Computed values

LaSc2Al2 intermetallic [P4/mbm, No. 127], (100) slab, 4.3-Å-thick slab by r²SCAN+D3(BJ)-ATM+SOC → density of states within about 0.2 eV of the Fermi level 1.426 states/eV per atom
Sc4C2Bi [R-3m], Pb substituting for Bi, 1 in 4 by r²SCAN+SOC (remark: doubtful: it includes the strain energy of another functional's geometry) → substitution energy -0.08 eV
Ga5SnP2As2Sb2 [P1, No. 1], pair in the close arrangement by OFR2 (remark: doubtful: it includes the strain energy of another functional's geometry) → interaction energy of the pair (negative for attraction) -0.284 eV
TiSn3S4Te4 [C2, No. 5] by r²SCAN → density of states within about 0.4 eV of the Fermi level 0.353 states/eV per atom
ordered Rb2Al0.5In2.5 [I4mm, No. 107] by GW (G0W0 from HSE06) → calculated band gap 0.53 eV
Ga6Al2N7P [P3m1, No. 156], substitutional As impurity at the N site (As_N) (site 3 of 7), with 3.57% arsenic by PBEsol → density of states within about 0.4 eV of the Fermi level 0.046 states/eV per atom
Cu3InTiSe4 (copper indium titanium selenide) [P-43m, No. 215] by HSE06 → volume 24.9 Å³/atom
Ra2PdO3 (radium palladium oxide) [Immm, No. 71], (010) slab, 8.2-Å-thick slab by MGGAC → calculated band gap 0.79 eV
Pt8NaNi23 intermetallic [P4/mmm, No. 123] by PBEsol → density of states within about 0.4 eV of the Fermi level 1.460 states/eV per atom, spin polarisation near the Fermi level -50.48 %, largest spin moment on one atom 0.825 μB
cubic antiperovskite Ca3GeO [Pm-3m, No. 221], substitutional P impurity at the O site (P_O), 1 out of 8 by SCAN (remark: doubtful: it includes the strain energy of another functional's geometry) → substitution energy 6.46 eV
CaLa3Pt2 intermetallic [Pmc21, No. 26], neutral La vacancy (V_La) (site 1 of 3), 24-site supercell by r²SCAN → density of states within about 0.4 eV of the Fermi level 0.887 states/eV per atom
WMoSSe3 [Pmm2, No. 25], substitutional Cl impurity at the S site (Cl_S), 1 out of 8 by GW (G0W0 from r²SCAN) → calculated widest gap near the Fermi level 0.591 eV
Ca2FeSbO6 [P21/c], neutral He interstitial, 40-atom cell by SOGGA (remark: not the ground state) → net spin moment of the cell 20 μB, largest spin moment on one atom 3.978 μB
La2Co2Si (lanthanum cobalt silicide) [R-3m, No. 166], neutral Si vacancy (V_Si), supercell size: 35 atoms, reference: pure elements by r²SCAN → formation energy 3.80 eV
WPd3 intermetallic [I4/mmm, No. 139], substitutional Li impurity at the Pd site (Li_Pd) (site 2 of 2), with 6.67% lithium by PBEsol → density of states within about 0.4 eV of the Fermi level 0.661 states/eV per atom
In3GaTe2Se2 [Pm, No. 6], neutral In vacancy (V_In) (next to 1 Ga, 1 Se and 2 Te), 32-site supercell by r²SCAN+D3(BJ)-ATM → calculated widest gap near the Fermi level 0.566 eV, calculated gap between filled and empty levels 0.000 eV